CsGaTe2 in C2/c, no. 15 was studied in DFT (r2SCAN), where its atomic volume equals 42.1 Å³/atom.
Within r2SCAN+D3(BJ), Au4SeTe in P4mm, no. 99 (remark: doubtful: the gap is so narrow that the bands may be crossed or inverted) is found to have a computed energy gap of 0.09 eV.
Bi3Cl4ScSe4 in Cm, no. 8 was studied in r2SCAN+D3(BJ), where its electron effective mass equals 0.32 m_e.
rhombohedral BS was studied in rev-vdW-DF2, where its formation energy equals -0.52 eV atom⁻¹.
Within PET-OMAD-S (machine-learned potential), OSc3Sn in Pm-3m, no. 221 is found to have a bulk modulus of 101 GPa.
AuAgSn in P4/nmm was studied in DFT (r2SCAN), where its resistivity ρ at 300 K equals 11.4 μΩ-cm.
Sc4In2O in I4/mmm was studied in SOGGA, where its formation energy equals -1.17 eV atom⁻¹.
Co3Rh2Ta3 in Amm2, no. 38 was studied in DFT-PBEsol, where its polycrystalline longitudinal elastic wave velocity v_l equals 5.082 km s⁻¹, its polycrystalline shear wave velocity equals 2.381 km s⁻¹ and its θ_D from elastic constants equals 333.8 K.
Within DFT-PBEsol, BGa2InPSb3 in Cm, no. 8 (+2% biaxial strain in the (010) plane) is found to have an atomic volume of 25.5 Å³/atom.
Ag4TeSe in P4mm was studied in r2SCAN+D3(BJ), where its electron effective mass equals 0.21 m_e.
W5Ta4 in C2/m was studied in EAM (force field) (remark: without LO-TO splitting), where its highest phonon wavenumber at q = 0 (without LO–TO splitting) equals 201 cm⁻¹.
Cu2GaInO2Se2 in Fmm2, no. 42 was studied in DFT (r2SCAN), where its lowest optical-branch frequency at the BZ center (negative for an imaginary mode) equals -32.89 cm⁻¹.
Within MACE-MPA-0 (machine-learned potential), AgNiZn5 in P4/mmm, no. 123 is found to have a formation energy of -0.05 eV atom⁻¹.
CdSn3 in I4/mmm was studied in rev-vdW-DF2 (remark: doubtful), where its density of states within about 0.2 eV of the Fermi energy equals 0.548 states/eV per atom and its average v_F equals 10.06 10⁵ m/s.
Ag2HgSnS4 in I-42m (+1% uniaxial strain along [001]) was studied in HISS, where its computed min. direct gap equals 1.558 eV, its strain energy per atom equals 0.260 meV per atom and its uniaxial stress σ (positive in tension) equals 0.343 GPa. As measured, unstrained Ag2HgSnS4 (wurtzite-stannite, Pmn21) has a band gap of 1.32 eV.
Within DFT (r2SCAN), BrI3In2KNa in Pm, no. 6 is found to have a formation energy of -1.20 eV atom⁻¹.